## Y3PtIn5 (P31m)
r2SCAN results
density of states within about 0.4 eV of the Fermi level: 0.281 states/eV per atom

## rhombohedral Al3 Ga1 In1 P5 (R3m)
r2SCAN results
lattice constant a: 3.924 Å
lattice constant c: 48.21 Å
density: 3.258 g/cm³
mean distance to the nearest neighbour: 2.379 Å
shortest distance between two atoms: 2.349 Å

## trigonal Al1 B1 Ga2 P4 (P3m1), neutral antisite phosphorus on the aluminum sublattice (P_Al), supercell size: 32 atoms
LDA results
largest spin moment on one atom: 0.000 μB

## monoclinic C24 Mg15 Na1 (Cm)
HSE06 results
remark: doubtful: the k-mesh, or the interpolation on it, may be too coarse
largest spin moment on one atom: 0.028 μB

## Y2FeIr4P3 (C222), Ru substituting for Ir (site 2 of 3), 1 in 12
vdW-DF-cx results
density of states within about 0.4 eV of the Fermi level: 0.385 states/eV per atom
spin polarisation near the Fermi level: 2.27 %
net spin moment of the cell: 7.121 μB
largest spin moment on one atom: 2.290 μB

## hexagonal Cu2 Si1 (P6̄2m), neutral missing silicon atom (v_Si) (site 2 of 2), silicon-rich, 27 atoms/cell
r2SCAN results
defect formation energy: -0.38 eV

## rhombohedral Fe1 Li1 O6 Ti2 (R3), neutral missing oxygen atom (v_O) (site 2 of 2), supercell size: 40 atoms
HSE06 results
remark: not the ground state; doubtful
calculated widest gap near the Fermi level: 0.854 eV

## tetragonal Pd1 V7 (I4/mmm), neutral missing vanadium atom (Va_V) (next to 4 Pd and 10 V), vanadium-rich, 32 atoms/cell
r2SCAN+rVV10 results
defect formation energy: 2.50 eV

## rhombohedral Cu1 Ni1 Sn6(112̄0) surface (R3̄), film thickness 9.3 Å
r2SCAN results
surface energy: 0.57 J/m2

## rhombohedral Al1 Cd1 Sb1 Se1 (R3m), gallium at the aluminum position (Ga_Al), Ga doping level: 25%
rVV10 results
calculated widest gap near the Fermi level: 0.244 eV
calculated gap between filled and empty levels: 0.244 eV

## orthorhombic Au1 Ca1 Sr1 Zn1(010) surface (Amm2), film thickness 6.5 Å
r2SCAN results
density of states within about 0.2 eV of the Fermi level: 0.739 states/eV per atom

## tetragonal CsAgCl₂, neutral interstitial copper (Cuᵢ), 32-atom cell, chemical potentials of the pure elements
LDA results
remark: doubtful: it includes the strain energy of another functional's geometry
defect formation energy: 2.57 eV

## cubic Ge1 Nb1(001) surface (P2₁3), film thickness 7.6 Å
OFR2 results
work function: 4.04 eV

## trigonal As1 H1 K1 Na1 (P3m1)
PET-MAD-S 1.6 (machine-learned potential) results
elastic constant C44: 4.55 GPa
Poisson's ratio (Hill average): 0.264
longitudinal speed of sound in a polycrystal: 3.727 km/s
transverse speed of sound in a polycrystal: 2.109 km/s
elastic Debye temperature: 241.6 K

## W2Ga2Al7 (C2/m), (010) surface, 12.2 Å film
r2SCAN+SOC results
work function: 4.08 eV

## tetragonal Bi1 Cu1 Sr1 (P4/nmm), lanthanum at the strontium position (La_Sr), on 1 of 8 sublattice sites
WC results
density of states within about 0.4 eV of the Fermi level: 0.219 states/eV per atom

## Sc2ZrAl6 (P6/mmm), neutral Al-on-Sc antisite, 54-atom cell
HISS results
density of states within about 0.4 eV of the Fermi level: 0.286 states/eV per atom

## BaSrAg8Zn2 (P-6m2)
r2SCAN results
bulk modulus: 66 GPa

## trigonal Bi1 Ca1 I6 K1(112̄0) surface (P312), film thickness 15.8 Å
HSE06 results
calculated smallest direct gap: 2.999 eV

## rhombohedral P1 Si1 (R3m)
HSE06+D3 results
lattice constant a: 3.498 Å
lattice constant c: 23.36 Å
density: 2.377 g/cm³
mean distance to the nearest neighbour: 2.252 Å
mean spacing of the layers: 7.788 Å
lab value: P1 Si1 (Cmc21): density = 2.4 g/cm³ (powder)

## Pb5SnS5Se (Pm), neutral S vacancy (site 3 of 5), 24-atom cell
HSE06 results
calculated widest gap near the Fermi level: 0.411 eV
calculated gap between filled and empty levels: 0.266 eV

## orthorhombic Ca2 Mn1 O4(010) surface (Pbam), film thickness 13.9 Å
HSE06 results
largest spin moment on one atom: 2.823 μB

## C1 Mn2 Zn1, (112̄0)-cut slab, ~8 Å thick, indexed on the ordered crystal's axes
HSE06 results
calculated band gap: 0.00 eV

## Hf2InN (R3m), (11-20) surface, 9.6 Å film
PET-OMat-S (machine-learned potential) results
surface energy: 1.65 J/m2